First-principles data

Q: What does DFT-LDA give for Hg2CdSeTe2 (P3m1, #156)?
A: The second-order elastic constant C44 is 12.41 GPa, the isotropic Poisson ratio (VRH) is 0.364, the polycrystalline longitudinal sound velocity is 3.031 km/s, the speed of sound (shear waves, polycrystal) is 1.400 km/s and the Θ_D (elastic) is 148.1 K.

Task: estimate the PET-OMat-S (machine-learned potential) result for GaMn3Hf2 (R-3m, #166).
Answer: second-order elastic constant C44 68.81 GPa, isotropic Poisson ratio (VRH) 0.307, polycrystalline longitudinal sound velocity 4.662 km/s, speed of sound (shear waves, polycrystal) 2.460 km/s and Θ_D (elastic) 335.2 K

Task: estimate the MACE-MPA-0 (machine-learned potential) result for HgCuSTe (R3m).
Answer: second-order elastic constant C44 8.50 GPa, isotropic Poisson ratio (VRH) 0.390, polycrystalline longitudinal sound velocity 2.898 km/s, speed of sound (shear waves, polycrystal) 1.229 km/s and Θ_D (elastic) 139.4 K

Task: estimate the GGA-PBEsol result for Cd3BAsO3 (P63/mmc).
Answer: second-order elastic constant C44 16.81 GPa, isotropic Poisson ratio (VRH) 0.336, polycrystalline longitudinal sound velocity 4.177 km/s, speed of sound (shear waves, polycrystal) 2.074 km/s and Θ_D (elastic) 282.2 K

Task: estimate the PET-OMat-S (machine-learned potential) result for GeVAsO6 (P312, #149) (remark: doubtful: the cell is unstable against strain in DFT).
Answer: second-order elastic constant C44 36.06 GPa, isotropic Poisson ratio (VRH) 0.318, polycrystalline longitudinal sound velocity 5.901 km/s, speed of sound (shear waves, polycrystal) 3.046 km/s and Θ_D (elastic) 446.9 K

Q: What does MACE-MPA-0 (machine-learned potential) give for In2Au3Mg (P-3m1, #164)?
A: The second-order elastic constant C44 is 6.79 GPa, the isotropic Poisson ratio (VRH) is 0.433, the polycrystalline longitudinal sound velocity is 2.531 km/s, the speed of sound (shear waves, polycrystal) is 0.869 km/s and the Θ_D (elastic) is 108.3 K.

Q: What does SevenNet-l3i5 (machine-learned potential) give for ZnMgSeTe (R3m, #160)?
A: The second-order elastic constant C44 is 15.10 GPa, the isotropic Poisson ratio (VRH) is 0.323, the polycrystalline longitudinal sound velocity is 3.965 km/s, the speed of sound (shear waves, polycrystal) is 2.027 km/s and the Θ_D (elastic) is 221.3 K.

Q: What does PET-OMAD-S (machine-learned potential) give for Zn2HgCdS4 (P-42m, #111)?
A: The second-order elastic constant C44 is 34.23 GPa, the isotropic Poisson ratio (VRH) is 0.341, the polycrystalline longitudinal sound velocity is 4.285 km/s, the speed of sound (shear waves, polycrystal) is 2.107 km/s and the Θ_D (elastic) is 251.7 K.

Task: estimate the PET-OMat-S (machine-learned potential) result for In2NiCo (P4/mmm, #123).
Answer: second-order elastic constant C44 63.00 GPa, isotropic Poisson ratio (VRH) 0.350, polycrystalline longitudinal sound velocity 4.224 km/s, speed of sound (shear waves, polycrystal) 2.031 km/s and Θ_D (elastic) 272.8 K

Task: estimate the PET-MAD-S 1.6 (machine-learned potential) result for SnCd4SSe4 (R3m, #160).
Answer: second-order elastic constant C44 30.90 GPa, isotropic Poisson ratio (VRH) 0.302, polycrystalline longitudinal sound velocity 3.915 km/s, speed of sound (shear waves, polycrystal) 2.084 km/s and Θ_D (elastic) 243.1 K

Task: estimate the GGA-PBEsol result for MgLaCuGa (F-43m).
Answer: second-order elastic constant C44 30.16 GPa, intraband plasma frequency ω_p (isotropic average) 4.914 eV, direction-averaged ρλ 13.55 10⁻¹⁶ Ω m², isotropic Poisson ratio (VRH) 0.311, polycrystalline longitudinal sound velocity 4.146 km/s and speed of sound (shear waves, polycrystal) 2.172 km/s

Q: What does SevenNet-0 (machine-learned potential) give for Cs2RbGaF6 (R-3)?
A: The second-order elastic constant C44 is 18.22 GPa, the isotropic Poisson ratio (VRH) is 0.311, the polycrystalline longitudinal sound velocity is 3.362 km/s, the speed of sound (shear waves, polycrystal) is 1.761 km/s and the Θ_D (elastic) is 215.0 K.